r2SCAN predicts that RhLa2CaSr in P4/mmm, No. 123 has an imaginary part of the interband dielectric function at 3 eV of 8.4 and an imaginary part of the interband dielectric function at 5 eV of 3.8.